RPBE run on rhombohedral Pt3Zn3Ge2 in R3m, at the lattice parameters of Pt3Zn3Sn2 finished: theoretical energy gap = 0.00 eV
Stillinger-Weber (force field) run on CdHgSe2 in R3m finished: volume = 27.9 Å³ per atom
r²SCAN run on orthorhombic ordered Cd0.2Hg0.4Zn0.4S in Imm2 finished: harmonic average of the effective mass of holes over crystal directions = 0.317 m₀
r²SCAN run on TiReS3Se, sheet finished: density of states N(E) averaged over approximately EF ± 0.2 eV = 0.253 states/eV per atom